First-principles data

At the DFT-r2SCAN level, orthorhombic Sr3Ag2Sn3 (Cmcm) shows an absorption cross section per unit volume of a small sphere in water from 400 to 700 nm of 17 μm²/μm³ and an absorption cross section per unit volume of a small sphere in water from 700 to 1350 nm of 6.2 μm²/μm³.
According to DFT-r2SCAN, tetragonal NdPt2Ge2 (P4/nmm) has a first-neighbor distance r(Pt–Ge) of 2.47 Å and a first-neighbor distance r(Nd–Ge) of 3.28 Å.